First-principles data

We ran DFT (r2SCAN) on N2 O1 Sc2 V1 [P3m1, No. 156] and found that its volume per atom is 11 Å³/atom. We ran DFT (r2SCAN) on LaTiVO6 [Cm] and found that its total magnetic moment per atom is 0.0 μ_B/atom. We ran DFT (r2SCAN) on the (114) surface plane of Co2 Ge2 Mg1 [I4/mmm, No. 139] (NSP calculation) and found that its specific surface energy is 1.2 J m-2. We ran r2SCAN+rVV10 on C2 Hf1 O5 [P-1, No. 2] and found that its formation energy is -2.1 eV/atom.